First-principles data

CH₃OH* → CH₃* + OH* on N(CH₃)₂-precovered Mo(321) (3.6 N(CH₃)₂/nm²), periodic surface cell of 1.11 square nanometres; harmonic transition-state theory on RPBE//rev-vdW-DF2; log10(k_rev/s⁻¹) at 300 °C, per site at unit coverages: -11.5; log10 of the reactive sticking coefficient at 300 °C, neglecting site blocking by the layer: -17.2
Ru in P6₃/mmc, pair of substitutional manganese (replacing ruthenium) and interstitial carbon atoms, 96-atom host supercell; PBEsol on rescaled r2SCAN geometries (remark: not checked against measurements; the functionals find different magnetic states); E_b of the most stable configuration found (E_b > 0 for attraction): 0.392 eV
AlH₃(N(CH₃)₃)* → AlH₃* + N(CH₃)₃* on the Al-terminated Ni₂Al₃(101̄1) surface; RPBE//rev-vdW-DF2 (remark: the barrier may be too low, as DFT didn't follow the whole path); activation energy from the adsorbed reactant: 0.92 eV; E_a,app (from the gas-phase reactant): -0.38 eV
OsAl in Pm3̄m, vacancy-mediated migration of sodium, on the Al sublattice, in a pair with one Al vacancy; PBEsol on r2SCAN geometries (remark: not checked against measurements; a lower, disordered structure isn't counted; activation energies built on it missed their lab check); 3D migration barrier: 3.51 eV; highest saddle-point energy for solute jumps, relative to the most stable solute–vacancy pair: 3.51 eV
cubic In₂O₃, tin–oxygen complex (Sn_In–Oᵢ), S = 1/2 center of charge 0 and roughly C1 symmetry, on the In site coordinated by 6 O at 2.19 Å on average; DD-PBE0 on HSE06 geometries (remark: this charge is never the stable one); net unpaired spin on all indium atoms combined: -0.01 electrons; net unpaired spin on all oxygen atoms combined: 1.01 electrons; net unpaired spin on all tin atoms combined: -0.01 electrons
the aqueous conversion of [WF(OH)5]²⁻ (octahedral, triplet) to [WO2F(OH)]²⁻ (square planar, singlet), balanced by liquid water; PBE0-D3(BJ)/SMD//B3LYP-D4 with no outer waters (remark: not checked against measurements); ΔG°(25 °C): 6.1 kJ mol⁻¹
m-HfO₂, fluorine in an interstitial position, defect charge -1, conc. 1E20 cm-3, w/o free-carrier scattering, directional avg.; r2SCAN + T-matrix and Boltzmann transport (remark: this method missed its lab check on dopants that give free carriers; the defect's scattering is probably a little low; the host's anharmonic force constants fit less well than usual); κ_ph at T = 200 K: 15.1 W/mK; κ_ph at T = 400 K: 8.06 W/mK; κ_ph at T = 600 K: 5.69 W/mK
SiC in P6₃mc, substitutional S on the C site at the Si core of the basal 90° Shockley partial dislocation, 4H polytype, Burgers vector 1/3⟨1-100⟩, line along ⟨11-20⟩, glide plane (0001), core structure: glide set, with the single-period reconstruction, one defect per 12.3 Å of line; DFT (r2SCAN) (remark: this method missed its lab check in Si); binding energy to the dislocation in charge state +2 (positive = attractive): 1.31 eV; binding energy to the dislocation in charge state 0 (positive = attractive): 2.82 eV
NH₂-terminated α-cristobalite SiO₂(101) (4.9 NH₂/nm²), O atom (in O2; bonded to O, and to Si of the surface) of reacted O3 (split into H2NO (with NH2 from the slab, with no bond to the surface) and O2 (on Si)), θ = 0.61 nm⁻²; r2SCAN ΔSCF on r2SCAN+rVV10 geometries (remark: its lab check passed, but had no case like this; one of several forms of this termination; the surface is metastable, as it has a lower form; other products may be lower); binding energy E_b of the oxygen 1s level with respect to the vacuum level of the surface without adsorbates (calibrated to one measured line): 537.15 eV; O 1s chemical shift referenced to the substrate's own O 1s line: 0.80 eV; initial-state O 1s chemical shift referenced to the substrate signal: 1.41 eV; O 1s final-state shift vs. the substrate line: -0.61 eV
dangling bond of N3≡Ga• type near the GaN(11̄00)/SiO₂ interface, 0.7 Å into the GaN from interface 2, total charge 0, reaction: Ga• + HF → Ga-F + H; HISS (remark: one path at one site in one model; an end point may not be fully relaxed; not checked against measurements); E_FS − E_IS: 0.72 eV
reaction I2* → 2 I* on Ru/Si-terminated CsCl-type RuSi(110); harmonic transition-state theory on rev-vdW-DF2 (remark: this method missed its lab check on barriers; no saddle, as the path falls straight to the products; a reactant or product has no intact minimum); log10(k_rev/s⁻¹) at 300 °C, per site at unit coverages: -5.2
Ag in Fm3̄m, under uniaxial tension along [100], all other stress components relaxed; DFT (r2SCAN) (remark: past the first instability in r2SCAN); lateral strain normal to both the tensile axis and [010] at 12.5% elongation: -3.9 %; lateral strain normal to both the tensile axis and [010] at 15% elongation: -4.4 %; lateral strain normal to both the tensile axis and [010] at 17.5% elongation: -4.9 %; lateral strain normal to both the tensile axis and [010] at 20% elongation: -5.2 %; lateral strain normal to both the tensile axis and [010] at 22.5% elongation: -5.6 %; lateral strain normal to both the tensile axis and [010] at 25% elongation: -5.8 %
OH⁻-mediated Si–N bond scission in the SiCN model cluster SiF₃-NHCH₃ in water, extra explicit waters: 3, etchant: 1 M, mechanism: associative; ωB97M-V/SMD//B3LYP-D4 (remark: this method missed its lab check); reactant-complex free energy at 25 °C, referenced to the free reactants: 37.0 kJ mol⁻¹; G(TS1) − G(separated reactants) for Si–O formation at 25 °C: 37.5 kJ mol⁻¹; free energy of intermediate 1 (adduct) at 25 °C with respect to the separated reactants: 15.7 kJ mol⁻¹; Gibbs free energy of the second intermediate (adduct) relative to the separated reactants at 25 °C: -68.0 kJ mol⁻¹; Gibbs free energy of TS3 (3 H transfers) relative to the separated reactants at 25 °C: -27.5 kJ mol⁻¹; Gibbs free energy change for forming the third intermediate (adduct) from the isolated reactants at 25 °C: -74.7 kJ mol⁻¹
gas-phase protolysis Rh(C2H4)2(acac) + PH3 → Rh(C2H4)2(PH2) + Hacac, Hacac: acetylacetone (enol), acac: acetylacetonate; ωB97X-D3(BJ); S(TS) − S(separated reactants) at 298 K and 1 bar on the singlet spin surface: -132.3 J/(mol K); zero-point energy of the singlet transition state relative to the separated reactants: -4.0 kJ mol⁻¹
zinc-blende InP, indium on the phosphorus site, total magnetization (μB): 3 for q = +1, 2 for q = 0; DFT (r2SCAN); offset ΔQ of the potential energy curve minima for charge states +1 and 0: 3.00 amu^½ Å; maximum ionic displacement between the +1 and 0 charge states: 0.11 Å
Li/Ti co-doped rocksalt GaN with 2.08% Li and 4.17% Ti on the cation sites, zero stress, one Ga₄₅Ti₂LiN₄₈ special quasirandom structure (SQS); HSE06 on r2SCAN+rVV10 geometries (remark: not checked against measurements); valence band offset relative to the wurtzite phase (anion-aligned): -0.23 eV; CBM offset from the wurtzite phase with alignment at the anions: -1.16 eV